Calculated properties

| formula | symmetry | functional | room-temperature resistivity [uOhm cm] |
|---|---|---|---|
| trigonal Cu1 K1 Sr1 | P-3m1, trigonal | DFT (r2SCAN) | 7.4 |